Calculated properties

MACE-MPA-0 (machine-learned potential) run on ordered Ga₀.₇₅Al₀.₂₅N [Cm, #8] finished: energy of formation = -0.77 eV per atom
MACE-MPA-0 (machine-learned potential) run on ordered TiSi₀.₅Ge₁.₅ [Pc, #7] finished: energy of formation = -0.44 eV per atom
PW91 run on ZrSiO4 [P21] (remark: doubtful: it includes the strain energy of another functional's geometry) finished: energy of formation = -2.95 eV per atom [experiment: ZrSiO4 (phase not stated): formation enthalpy -2036 kJ/mol (298 K)]
r²SCAN+D3(BJ) run on BiSbTe₃ [Cm, #8] (remark: doubtful: it includes the strain energy of another functional's geometry) finished: energy of formation = -0.13 eV per atom